## Nb2MoWSe8 in Pm, no. 6, +2% (001) biaxial strain, out-of-plane dimension fixed
r2SCAN+D3(BJ) results
shortest W nearest-neighbour distance: 2.551 Å
distance from tungsten to the furthest atom in its first coordination sphere: 2.562 Å

## WO3 in P21/c, no. 14
DFT-PBEsol results
shortest W nearest-neighbour distance: 1.785 Å
distance from tungsten to the furthest atom in its first coordination sphere: 2.103 Å